copper (Fm-3m), (100) cleavage through a layer of substitutional Ge on Cu sites, germanium sheet concentration 3.92/nm², equivalent to 1 in every 4 primitive planar cells, neutral supercell, split at an interlayer distance of 1.79 Å by r²SCAN (remark: not checked against measurements) => relaxed work of separation W_sep (both surfaces combined) 3.00 J/m^2
iridium (Fm-3m), (111) cleavage through a layer of substitutional Au on Ir sites, gold sheet concentration 3.91/nm², equivalent to 1 in every 4 primitive planar cells, neutral supercell, split at an interlayer distance of 2.22 Å by r²SCAN (remark: not checked against measurements) => relaxed work of separation W_sep (both surfaces combined) 4.13 J/m^2